Simulation summary

Task: estimate the PET-MAD-S 1.6 (machine-learned potential) result for LiCaP in P4/nmm.
Answer: arithmetic mean of the Voigt and Reuss shear moduli 36.85 GPa, VRH Young's modulus 88.60 GPa, second-order elastic constant C11 108.8 GPa, second-order elastic constant C12 19.01 GPa, second-order elastic constant C13 33.82 GPa and second-order elastic constant C33 63.12 GPa